With r²SCAN+D3(BJ), we obtain for Cs2HfCl4Br2 [C2/m] a volume of 31.9 Å³/atom.
With DFT (r2SCAN), we obtain for monoclinic Lu3AlC2F4 [Cm] a mean electron mass of 0.68 m_e.
With DFT (PBEsol), we obtain for YZrCu2Ga2 [P-6m2] (remark: without LO-TO splitting) a top optical phonon of 236 cm-1.
With N12, we obtain for cubic Be4Se3O [P-43m] (-2% uniaxial strain along [110]) a volume of 13.4 Å³/atom.
Calculations on trigonal TaCrSiC3 [P3m1] with DFT (r2SCAN) yield a density of 6.878 g/cm³, a mean distance to the nearest neighbour of 1.956 Å, a lattice constant a of 3.199 Å, a lattice constant c of 8.095 Å and a mean distance from the Cr site to its 4 nearest neighbours of 1.974 Å.
Calculations on cubic Cu3P [Pm-3m] with hybrid DFT (HSE06) (remark: without LO-TO splitting) yield a top optical phonon of 419 cm-1.
With DFT (r2SCAN), we obtain for K2NiF4-type Ca2SiO4 (+0.8% uniaxial strain along [110]) a lattice constant a of 3.581 Å, a lattice constant c of 11.61 Å, a density of 3.844 g/cm³, a mean distance to the nearest neighbour of 1.941 Å, a shortest distance from O to its first shell of neighbours of 1.790 Å and a longest distance from O to its first shell of neighbours of 1.802 Å. Experimentally, Ca2SiO4 (K2NiF4 type, I4/mmm) has a = 3.564, c = 11.66 Å (synthesized at 22-26 GPa, powder X-ray diffraction). Experimentally, unstrained Ca2SiO4 (phase not stated) has a density of 3.28 g/cm³ (293 K).
Calculations on WRu2VC4 [Pmm2] with r²SCAN-L yield a density of states within about 0.2 eV of the Fermi level of 0.216 states/eV per atom.
Calculations on tetragonal Sc4N3 [I4/mmm] with DFT (r2SCAN) yield a density of 4.010 g/cm³, a mean distance to the nearest neighbour of 2.213 Å, a lattice constant a of 4.510 Å, a lattice constant c of 9.035 Å and a mean distance from the Sc site to its first shell of neighbours of 2.246 Å.
With DFT (PBEsol), we obtain for cubic CaLaCdCu [F-43m] a density of states within about 0.2 eV of the Fermi level of 0.759 states/eV per atom, a mean Fermi velocity of 3.847 10⁵ m/s, a shear modulus (Hill average) of 21.27 GPa, a Young's modulus (Hill average) of 55.75 GPa, an elastic constant C11 of 71.64 GPa and an elastic constant C12 of 37.79 GPa.
With DFT (r2SCAN), we obtain for tetragonal Zr2AlSb3 [P-4m2] a resistivity times mean free path, ρλ (along c) of 131.0 10⁻¹⁶ Ω m².
Calculations on trigonal Al4AsSb3 [P3m1] (+3% uniaxial strain along [0001]) with DFT (PBEsol) yield a theoretical band gap of 0.23 eV.